compound  symmetry  theory  result
YInSn  Cmcm  r2SCAN meta-GGA  nearest neighbours (Sn–Sn) 3.11 Å; nearest neighbours (In–In) 3.12 Å; nearest neighbours (Y–Sn) 3.14 Å
Heusler Cu2HfAl  Fm-3m  r2SCAN meta-GGA  nearest neighbours (Cu–Al) 2.67 Å; nearest neighbours (Cu–Hf) 2.67 Å
YZrCu  Cmcm  r2SCAN meta-GGA  nearest neighbours (Zr–Cu) 2.72 Å; nearest neighbours (Y–Cu) 3.01 Å
Y2RuGa2  C2/m  r2SCAN meta-GGA  nearest neighbours (Ru–Ga) 2.48 Å; nearest neighbours (Ga–Ga) 2.59 Å; nearest neighbours (Y–Ga) 2.98 Å; nearest neighbours (Y–Ru) 3.01 Å